WC predicts that an Ir-for-Ta substitution (IrTa) in cubic Ba<sub>2</sub>AlTaO<sub>6</sub> (barium aluminum tantalate) in Fm-3m (1 out of 4) has a cell spin magnetic moment of 2 μ_B and a highest spin magnetic moment among all atomic sites of 1.002 μ_B.
r2SCAN+rVV10 predicts that a Sb-for-S substitution (SbS) (next to 3 Cd and 1 Hg) in trigonal Cd<sub>5</sub>HgS<sub>2</sub>Se<sub>4</sub> in P3 (16.7% Sb doping) has a cell spin magnetic moment of 1 μ_B and a highest spin magnetic moment among all atomic sites of 0.229 μ_B.
r2SCAN-L predicts that Zn substituting for B in CuBC4N4 in P-43m (1 in 4) has a cell spin magnetic moment of 1 μ_B and a highest spin magnetic moment among all atomic sites of 0.209 μ_B.
r2SCANh gives Se substituting for I in AgFeI4 in I-4 (5% Se) (remark: not the ground state) a cell spin magnetic moment of 24 μ_B and a highest spin magnetic moment among all atomic sites of 3.757 μ_B.
r²SCAN predicts that Ge substituting for Bi in Mg2BiPO6 in Cmcm (1 in 4) has a cell spin magnetic moment of 1 μ_B and a highest spin magnetic moment among all atomic sites of 0.196 μ_B.
r2SCAN+rVV10 predicts that an In-for-Mo substitution (InMo) (site 2 of 2) in monoclinic Zn<sub>3</sub>Mo<sub>2</sub>O<sub>9</sub> in P2<sub>1</sub>/m (1 out of 4) has a cell spin magnetic moment of 3 μ_B and a highest spin magnetic moment among all atomic sites of 0.822 μ_B.
r²SCAN predicts that an In-for-Ti substitution (InTi) in trigonal Ti<sub>2</sub>SnO<sub>6</sub> in P-31m (1 out of 6) has a cell spin magnetic moment of 1 μ_B and a highest spin magnetic moment among all atomic sites of 0.087 μ_B.
HSE06+D3(BJ) predicts that a Hg-for-Al substitution (HgAl) (next to 1 In and 3 Se) in trigonal ordered In<sub>0.25</sub>Ga<sub>0.5</sub>Al<sub>0.25</sub>Se in P3m1 (1 out of 6) (remark: doubtful) has a cell spin magnetic moment of 0.500 μ_B and a highest spin magnetic moment among all atomic sites of 0.052 μ_B.
r²SCAN predicts that a Ti-for-Y substitution (TiY) in monoclinic SrYF<sub>5</sub> in C2/c (1 out of 4) has a cell spin magnetic moment of 1 μ_B and a highest spin magnetic moment among all atomic sites of 0.821 μ_B.
optB86b-vdW predicts that a P-for-S substitution (PS) (site 2 of 5) in a sheet of ZrSn<sub>4</sub>S<sub>10</sub> (1 out of 20) has a cell spin magnetic moment of 1 μ_B and a highest spin magnetic moment among all atomic sites of 0.298 μ_B.
PBEsol predicts that a Zn-for-In substitution (ZnIn) (site 2 of 2) in rhombohedral Bi<sub>3</sub>InO<sub>6</sub> in R-3 (1 out of 4) has a cell spin magnetic moment of 0.976 μ_B and a highest spin magnetic moment among all atomic sites of 0.054 μ_B.
HSE06 predicts that a Cs-for-Ba substitution (CsBa) in cubic perovskite BaFeO<sub>3</sub> (1 out of 8) has a cell spin magnetic moment of 31 μ_B and a highest spin magnetic moment among all atomic sites of 3.712 μ_B.
LDA predicts that a Ti-for-Ga substitution (TiGa) (site 2 of 2) in monoclinic digallium triselenide (1 out of 12) has a cell spin magnetic moment of 1 μ_B and a highest spin magnetic moment among all atomic sites of 0.831 μ_B.
vdW-DF predicts that neutral H in an interstitial position (H<sub>i</sub>) in rhombohedral Mg<sub>3</sub>MoO<sub>6</sub> in R-3 (supercell size: 40 atoms) has a cell spin magnetic moment of 1 μ_B and a highest spin magnetic moment among all atomic sites of 0.616 μ_B.
r2SCAN+D4 gives a Bi-for-Te substitution (BiTe) (next to 4 Cd) in rhombohedral Cd<sub>4</sub>HgZnTe<sub>6</sub> in R3 (1 out of 12) (remark: doubtful: the moment doesn't fit the electron count, so bands are partly filled on this k-mesh) a cell spin magnetic moment of 0.550 μ_B and a highest spin magnetic moment among all atomic sites of 0.135 μ_B.
r²SCAN gives a neutral I vacancy in Li3ClI2 in Imm2 (30-atom cell) a cell spin magnetic moment of 1 μ_B and a highest spin magnetic moment among all atomic sites of 0.038 μ_B.
PBEsol gives neutral antisite In on the As sublattice (InAs) (site 2 of 3) in monoclinic ordered In<sub>0.2</sub>Al<sub>0.8</sub>As<sub>0.6</sub>Sb<sub>0.4</sub> in Cm (supercell size: 30 atoms) (remark: doubtful) a cell spin magnetic moment of 0.495 μ_B and a highest spin magnetic moment among all atomic sites of 0.054 μ_B.
LDA+U gives neutral antisite Cr on the Tl sublattice (CrTl) in rhombohedral Tl<sub>2</sub>Cr<sub>2</sub>PbO<sub>8</sub> in R-3m (supercell size: 26 atoms) a cell spin magnetic moment of 4.999 μ_B and a highest spin magnetic moment among all atomic sites of 2.992 μ_B.
r2SCAN+rVV10 predicts that P substituting for S (next to 3 Cd and 1 Hg) in Cd3Hg2Zn2S7 in R3m (3.57% P) (remark: doubtful: the moment doesn't fit the electron count, so bands are partly filled on this k-mesh) has a cell spin magnetic moment of 0.561 μ_B and a highest spin magnetic moment among all atomic sites of 0.166 μ_B.
r2SCAN+D3(BJ) predicts that a Sn-for-P substitution (SnP) in tetragonal PH<sub>4</sub>I in P4/nmm (1 out of 8) has a cell spin magnetic moment of 1 μ_B and a highest spin magnetic moment among all atomic sites of 0.081 μ_B.
PBEsol predicts that a Rh-for-Ca substitution (RhCa) in cubic calcium metasilicate perovskite (1 out of 8) has a cell spin magnetic moment of 3 μ_B and a highest spin magnetic moment among all atomic sites of 2.159 μ_B.
r2SCAN+rVV10 gives a Li-for-Sn substitution (LiSn) (next to 3 S and 3 Te) in trigonal ordered Pb<sub>2</sub>SnS<sub>1.5</sub>Te<sub>1.5</sub> in P3m1 (1 out of 6) (remark: doubtful: the moment doesn't fit the electron count, so bands are partly filled on this k-mesh) a cell spin magnetic moment of 0.555 μ_B and a highest spin magnetic moment among all atomic sites of 0.056 μ_B.
r2SCAN+rVV10 gives a Bi-for-Cd substitution (BiCd) in monoclinic Cd<sub>2</sub>MnSbO<sub>6</sub> in C2/m (1 out of 8) (remark: not the ground state) a cell spin magnetic moment of 17 μ_B and a highest spin magnetic moment among all atomic sites of 3.806 μ_B.
r²SCAN gives a S-for-F substitution (SF) (6-fold site) in orthorhombic CsNa<sub>2</sub>F<sub>3</sub> in Immm (1 out of 15) (remark: doubtful: it relaxed to a cell whose proportions differ from the given one's by over 8%) a cell spin magnetic moment of 1 μ_B and a highest spin magnetic moment among all atomic sites of 0.736 μ_B.
PBEsol predicts that a P-for-O substitution (PO) (site 1 of 3) in monoclinic WAlO<sub>4</sub> in C2/m (12.5% P doping) has a cell spin magnetic moment of 0.973 μ_B and a highest spin magnetic moment among all atomic sites of 0.161 μ_B.
SCAN+rVV10 predicts that a Fe-for-Mg substitution (FeMg) in rhombohedral Mg<sub>2</sub>InCr<sub>3</sub>S<sub>8</sub> in R-3m (1 out of 4) (remark: not the ground state) has a cell spin magnetic moment of 22 μ_B and a highest spin magnetic moment among all atomic sites of 3.436 μ_B.
LDA gives a neutral missing Ga atom (VGa) in monoclinic ordered Ga<sub>0.2</sub>Al<sub>0.8</sub>N in Cm (supercell size: 50 atoms) a cell spin magnetic moment of 3 μ_B and a highest spin magnetic moment among all atomic sites of 0.418 μ_B.
LDA predicts that a Sb-for-Si substitution (SbSi) in wurtzite-derived zinc silicon nitride (1 out of 8) has a cell spin magnetic moment of 0.924 μ_B and a highest spin magnetic moment among all atomic sites of 0.158 μ_B.
r²SCAN predicts that a neutral Na vacancy (site 2 of 2) in Na2LiTlCl6 in R3 (40-atom cell) has a cell spin magnetic moment of 1 μ_B and a highest spin magnetic moment among all atomic sites of 0.064 μ_B.
PBEsol gives a P-for-O substitution (PO) (site 3 of 3) in orthorhombic Ba<sub>4</sub>AgAuO<sub>6</sub> in Cmcm (1 out of 12) (remark: doubtful) a cell spin magnetic moment of 0.500 μ_B and a highest spin magnetic moment among all atomic sites of 0.170 μ_B.
r2SCAN+D3(BJ) predicts that an Au-for-Mg substitution (AuMg) in trirutile magnesium tantalate (1 out of 4) has a cell spin magnetic moment of 1 μ_B and a highest spin magnetic moment among all atomic sites of 0.534 μ_B.
r²SCAN gives P substituting for O (site 2 of 3) in PbTiO3 in C2/c (1 in 24) a cell spin magnetic moment of 1 μ_B and a highest spin magnetic moment among all atomic sites of 0.454 μ_B.